{"formula": "reactant complex (RC) of the protolysis Al(CH3)2Cl(g) + H2O2(g) → Al(CH3)(OOH)Cl(g) + CH4(g)", "case": "singlet spin state", "xc": "ωB97M-V//ωB97X-D3(BJ)", "remark": "not checked against measurements", "H_rel (298 K, separated reactants as zero) [kJ/mol]": -83.3}
{"formula": "alpha-Al2O3", "case": "nearest-neighbor Si_{Al}–Si_{Al} pair, charge -1, spin 1/2, about C3 symmetry, nucleus: Si with 3 O at 1.79 Å and 1 Si at 2.15 Å, part of the defect and with the most spin", "xc": "DD-PBE0 on HSE06 geometries", "remark": "this charge is never the stable one", "∫(ρ↑ − ρ↓) dV over the atom's Voronoi cell [electrons]": 0.512}
{"formula": "heavily beryllium-doped GaAlAs2 (P-4m2) with 12.5% gallium-site substitution (1.4×10²¹ cm⁻³)", "case": "chemically ordered alloy, periodic neutral impurities, r2SCAN lattice of the undoped host", "xc": "r²SCAN", "remark": "not checked against measurements", "SOC correction to E_V − E_F in a rigid-band model of the pristine host at equal hole density [eV]": 0.094}
{"formula": "initially bare α-MoO3(010), after replacing 0.8 O per nm² by S", "case": "reaction O(surface) + H2S(g) → S(surface) + H2O(g), 1.29 nm² supercell", "xc": "RPBE//r2SCAN+rVV10", "remark": "not checked against measurements; the slab may be too thin", "average ΔE of reaction over the coverage range from zero to the present coverage [eV]": 0.06}
{"formula": "reaction Al(C2H5)2(Cp)* → Al(C2H5)2* + (Cp)* on Al-terminated NiAl(100)", "xc": "harmonic transition-state theory on optB88-vdW//rev-vdW-DF2", "remark": "the same calculation in rev-vdW-DF2 missed its lab check on barriers; an adsorbate's ring lies on the surface, and has nearly left its metal; no saddle was found on the path", "decadic logarithm of the forward rate coefficient in s⁻¹ at 200 °C": 11.4, "decadic logarithm of the forward rate coefficient in s⁻¹ at 300 °C": 12.0, "decadic logarithm of the forward rate coefficient in s⁻¹ at 400 °C": 12.4}
{"formula": "wurtzite GaN", "sg": "P63mc", "case": "F on N's site next to Fe on Ga's site, charge +2, spin 5/2, about Cs symmetry, nucleus: N with 1 Fe at 1.91 Å and 3 Ga at 1.95 to 1.97 Å, 1.91 Å from the atom with the most spin, mean of 2 alike", "xc": "HSE", "a_iso(¹⁴N) [MHz]": 4.28, "axial part b of the ¹⁴N hyperfine interaction (A∥ = a_iso + 2b) [MHz]": 1.00, "e²Qq/h (¹⁴N) [MHz]": -0.68, "asymmetry parameter of the electric-field-gradient (EFG) tensor": 0.37, "∫(ρ↑ − ρ↓) dV over the atom's Voronoi cell [electrons]": 0.197, "local s-channel spin population (PAW-sphere projection) [electrons]": 0.009}
{"formula": "cubic BP (1 0 0)", "sg": "F-43m, no. 216", "case": "18.1 Å slab, cut between atomic planes 1.13 Å apart, with P outermost on one side and B on the other, reconstructed in a cell of 3.21 × 6.41 Å, on the side cut with B outermost, for the B atom 2.01 Å below the outermost atom", "xc": "r²SCAN", "remark": "may depend on the slab's thickness", "Bader charge [e]": 0.54, "shortest B-P interatomic distance [Å]": 1.947}
{"formula": "Zr(CH3O)(MeCp)(CH3) adsorbed on Si-terminated ZrSi2(021) (axes c < a < b)", "xc": "RPBE//rev-vdW-DF2", "remark": "the same calculation in rev-vdW-DF2 missed its lab check", "reaction energy to form it from solid zirconium and gaseous CH4, H2O and H2 [eV]": 6.58}
{"formula": "hydroxylated bixbyite In2O3(111) with 3.4 bridging OH/nm²", "case": "reaction O-H* + O-GaEt2* → (O)2GaEt* + C2H6 (later ligand exchange; following O-H* + GaEt3 → O-GaEt2* + C2H6; the grafted Ga is bonded to one O and one OH of the surface), 1.78 nm² supercell", "xc": "transition-state theory on r2SCAN+rVV10", "remark": "this method missed its lab check on barriers; a lower path may exist", "log₁₀ of the first-order rate constant for barrier crossing at 100 °C, in s⁻¹": -9.0, "log₁₀ of the first-order rate constant for barrier crossing at 200 °C, in s⁻¹": -4.2, "log₁₀ of the first-order rate constant for barrier crossing at 300 °C, in s⁻¹": -1.1, "log₁₀ of the first-order rate constant for barrier crossing at 400 °C, in s⁻¹": 1.1}
{"formula": "vacuum-separated Hf0.5Zr0.5O2 (001) slab containing 6 cation layers and constructed from the monoclinic structure (space group P21/c)", "case": "Hf and Zr in alternate planes, 2×1 cell, bare, doped with 1 Ca for Hf and 1 O vacancy per 53 Å² cell, dopants in the outermost cation layer at the face with the lower vacuum level before doping", "xc": "r2SCAN+rVV10", "remark": "this method missed its lab check", "Ca segregation energy from the middle of the slab, negative values favourable [eV per Ca]": -2.021}
{"formula": "Nb_2 on NH-terminated TiN(111), NH filling every site of the next N layer", "case": "lowest-energy structure found, unreacted with the surface", "xc": "r2SCAN+rVV10", "remark": "this method missed its lab check; rests on an intact structure that is metastable against reacting with the surface; an idealized termination", "binding energy per atom relative to isolated adatoms (positive = bound) [eV]": 0.26, "E_detach (one atom to an isolated adatom) [eV]": 0.52, "formation energy per atom relative to the bulk metal [eV]": 2.10, "average binding energy per atom of the supported cluster, free-atom reference (positive = bound) [eV]": 4.67}
{"formula": "polar orthorhombic (Pca21) Hf0.5Zr0.5O2", "case": "clamped to the polar phase's (101) plane at +3% biaxial strain, in its own lowest orientation, one quasi-random Hf16Zr16O64 cell", "xc": "r2SCAN+rVV10", "remark": "not checked against measurements", "energy difference from the polar Pca2_1 film, E − E_film(Pca2_1) [meV per formula unit]": 0.0}
{"formula": "non-crystalline In-Zn oxide of metal composition In:Zn = 2:1", "case": "In atom (bonded to 5 O; 3.45 Å from the defect) at an O vacancy (charge 0; the missing O was bonded to 3 In; nearest metals In at 1.7 Å, In at 2.1 Å, In at 3.4 Å, In at 3.6 Å and In at 3.8 Å)", "xc": "r²SCAN", "remark": "not checked against measurements; a learned potential made the glass; it may ionize in a larger cell; with the core hole its sign may differ", "initial-state contribution to the In 1s binding energy shift from the average over In atoms in the defect-free film [eV]": -0.22, "initial-state In 1s core-level binding energy shift relative to the same atom in the defect-free structure [eV]": -0.11}
{"formula": "V_O near the HfSiO4/Si(001) interface", "case": "interface 1: HfSiO4/top Si(001) face, depth into amorphous HfSiO4: 5.6 Å, site coordination: 1 Hf + 1 Si", "xc": "HSE", "remark": "one site in one model; this method missed its lab check", "A_iso(29Si) of the atom with the highest spin population, q = +1 [MHz]": -837.8}
{"formula": "near-interface Si vacancy in Si2N2O/Si(001)", "case": "2.3 Å into Si from interface 1, 4-fold Si-coordinated site", "xc": "r²SCAN", "remark": "one site in one model; shallow levels aren't counted; a nearby site is lower; a lower state of another sort isn't counted; includes a wider rearrangement of the stack", "equilibrium charge state at E_F = E_VBM of Si [e]": 1, "stable charge q with the Fermi energy at the bottom of the Si conduction band [e]": 0.00}
{"formula": "ordered Hf0.5Zr0.5O2", "sg": "Pc, no. 7", "case": "nearest-neighbor N_{O}–W_{Hf} pair, polar orthorhombic phase, Hf and Zr in alternate (001) planes, charge -1, spin 1, on the O site with 2 Hf and 2 Zr at a mean 2.19 Å, about C1 symmetry, nucleus: Zr with 6 O at 2.11 to 2.33 Å and 1 N at 2.18 Å, 3.35 Å from the atom with the most spin", "xc": "PBEsol on HSE06 geometries", "remark": "hardly checked against measurements for such a metal; the isotropic part lacks core polarization", "b(⁹¹Zr) (axial hf coupling, A∥ = a + 2b) [MHz]": -0.79}
{"formula": "non-crystalline Si2N2O", "case": "reaction Si-N + CH3OH → Si-OCH3 + H-N of one molecule with one Si-N bond, adsorbate-free starting structure, one typical 1.72 Å bond, first shell of the target Si: 4 N, of the leaving N: 3 Si at 118° and 128° to the bond", "xc": "r2SCAN+rVV10", "remark": "a learned potential made the glass", "attacked-Si Bader charge [e]": 3.10, "partial charge (Bader) on the leaving N [e]": -2.32}
{"formula": "gas-phase dissociative ionization e⁻ + BCpMe2 → BMe2⁺ + Cp + 2 e⁻", "xc": "PBE0-D3(BJ)//ωB97X-D3(BJ)", "remark": "not checked against measurements", "minimum energy thermochemically required for the reaction at 0 K [eV]": 9.61}
{"formula": "reaction Ru(EtCp)(dmpd)* → Ru(cyclo[C(CHCH3)CHCHCHCH])(dmpd)* + H* on Ru(0001) precovered with 7.5 CO per nm²", "case": "1.59 nm² cell, dmpd: 2,4-dimethylpentadienyl", "xc": "rev-vdW-DF2", "remark": "this method missed its lab check on clean surfaces' barriers; any barrier to entering the layer is left out", "transition-state level on the energy profile, with the gas-phase reactant as zero [eV]": -1.57}
{"formula": "a free-standing (011) film of 6 cation layers cut from polar orthorhombic (Pca21) ZrO2", "case": "polar axis c, 1×2 cell, with 1 × (O²⁻ added on the positive face and O²⁻ taken off on the negative face) per 76 Å² cell", "xc": "LDA on r2SCAN+rVV10 geometries", "remark": "not checked against measurements; the bare film is only metastable", "surface charge-pair formation energy E_f with respect to the clean film (per pair, negative when favoured) [eV]": -2.250}
{"formula": "an O vacancy near the interface of amorphous HfO2 on amorphous SiO2 (model 2)", "case": "0.3 Å into the amorphous HfO2 from interface 1, total charge 0, reaction: the O vacancy + H2 → 2 H on its cations", "xc": "RPBE", "remark": "one path at one site in one model; the H2 is bound to the site; may include a change elsewhere in the stack; a doubtful saddle; no saddle lies above both ends; not checked against measurements", "E_TS − E_FS [eV]": 1.00}
{"formula": "gaseous Ge(OH)(iPr-amd)", "case": "name: (N,N'-diisopropylacetamidinato)(hydroxo)germanium", "xc": "ωB97X-D3(BJ)", "Ge partial atomic charge (Hirshfeld) [e]": 0.24, "Hirshfeld charge of the hydroxo ligand [e]": -0.24, "q_Hirshfeld(N,N'-diisopropylacetamidinato) [e]": 0.00}
{"formula": "zinc-blende GaP", "sg": "F-43m, no. 216", "case": "nearest-neighbor Si_{Ga}–Si_{Ga} pair, charge +1, spin 1/2, about C2v symmetry, nucleus: P with 1 Si at 2.27 Å and 3 Ga at 2.37 to 2.39 Å, 2.27 Å from the atom with the most spin, mean of 2 alike", "xc": "PBEsol on HSE06 geometries", "∫(ρ↑ − ρ↓) dV over the atom's Voronoi cell [electrons]": 0.064}
{"formula": "non-crystalline In-Zn oxide of metal composition In:Zn = 1:1", "case": "In atom (bonded to 4 O; to 5 O without the defect; 2.44 Å from the defect) at an O vacancy holding one H (charge +1; as H on metal; the missing O was bonded to 1 In and 2 Zn; nearest metals Zn at 1.8 Å, Zn at 1.9 Å, In at 2.4 Å, In at 3.4 Å and Zn at 3.5 Å)", "xc": "HSE06 on r2SCAN geometries", "remark": "such values missed their lab check, which had only other elements; a learned potential made the glass", "nuclear quadrupole interaction constant C_Q(¹¹⁵In) [MHz]": 301}
{"formula": "amorphous In-Zn oxide (In:Zn = 5:1)", "case": "O atom (neighbours Zn at 2.01 Å (which has 3 O), In at 2.05 Å (6 O), Zn at 2.09 Å (4 O), In at 2.18 Å (6 O); 2.76 Å from the defect) at an O vacancy (charge 0; the missing O was bonded to 1 In and 2 Zn; nearest metals Zn at 1.6 Å, Zn at 1.6 Å, In at 1.8 Å, In at 3.1 Å and In at 3.6 Å)", "xc": "r2SCAN with a full core hole", "remark": "such values missed their lab check; a learned potential made the glass", "shift in the O K-edge absorption threshold with respect to the same atom without the defect [eV]": -0.15, "O K-edge absorption centroid shift relative to the same atom without the defect [eV]": -0.01}
{"formula": "Y,W co-doped antipolar orthorhombic Pbca ZrO2 with 12.5% Y and 6.25% W on the cation sites", "case": "zero pressure, one Zr26Y4W2O64 SQS", "xc": "LDA", "remark": "not checked against measurements", "smallest of the three pseudocubic lattice parameters [Å]": 5.012, "pseudocubic lattice parameter b_pc, with a_pc ≤ b_pc ≤ c_pc [Å]": 5.054, "longest pseudocubic lattice parameter [Å]": 5.225}
{"formula": "cubic Mo", "sg": "Im-3m, no. 229", "case": "interstitial carbon atom paired with a substitutional chlorine atom on the molybdenum site, 108-atom host supercell, defects separated by 3.83 Å, no host atom adjacent to both, 6 molybdenum atoms next to the carbon", "xc": "PBEsol on rescaled r2SCAN geometries", "remark": "not checked against measurements; the interaction reaches far, so further shells and periodic images may matter", "pair binding energy (positive when binding is favorable) [eV]": 0.252}
{"formula": "orthorhombic intermetallic LiIr3", "sg": "Imm2, no. 44", "xc": "r2SCAN+SOC", "remark": "not checked against measurements", "ħ²ω_p² (Drude, E ∥ a) [eV²]": 51.9, "square of the intraband plasma energy along the b axis [eV²]": 19.1, "(ħω_p,c)² [eV²]": 25.0}
{"formula": "rhombohedral LaAlO3", "sg": "R-3c, no. 167", "case": "vanadium substituting for Al, total magnetization (μB): 1 for q = +1, 2 for q = 0", "xc": "HISS + one-dimensional multiphonon theory with HSE06 coupling", "remark": "the carrier changes its orbital on the way; from an extrapolated curve; other routes probably dominate; depends on where the coupling is taken; such values missed their lab check badly, and real capture can be far faster", "σ_n (direct multiphonon, 300 K, q = +1) [cm²]": 3e-23}
{"formula": "the second intermediate in the aqueous cleavage of the Si-N bond of Si(OH)3-NHSiH3 (a cluster model of silicon nitride) by OH⁻", "case": "6 further explicit waters, etchant at 1 mol/L, associative path; at this point: adduct", "xc": "ωB97M-V/SMD//B3LYP-D4", "Si(central)–N(leaving) Wiberg index": 0.30, "IAO-derived charge of the silicon center [e]": 1.81, "intrinsic atomic orbital (IAO) charge of the departing nitrogen [e]": -0.94}
{"formula": "amorphous 2:1:2 indium-gallium-zinc oxide", "case": "O atom (neighbours Ga at 1.84 Å (which has 4 O), Zn at 1.97 Å (3 O), In at 2.08 Å (4 O); 2.7 Å from the defect) at an O vacancy holding one H (charge +1; as H on metal; the missing O was bonded to 2 In and 1 Zn; nearest metals In at 2.0 Å, Zn at 2.1 Å, In at 2.1 Å, Zn at 2.9 Å and Ga at 3.6 Å)", "xc": "LAK ΔSCF on r2SCAN geometries", "remark": "not checked against measurements; a learned potential made the glass; without the cell's charged background, about 0.2 eV higher per unit of positive charge", "core-electron binding energy shift ΔCEBE of O 1s from the O mean in the defect-free film [eV]": 0.32}
{"formula": "bilayer of GaSe-type Ga2SeTe (Te-Ga-Ga-Se from the bottom) on ZrSe2 sliding from AbC AccA to AbC BaaB stacking", "case": "stacking written from the bottom layer up, anion sites capitalized, lattice mismatch fully accommodated by strain", "xc": "LDA", "remark": "not checked against measurements", "lattice constant [Å]": 3.789}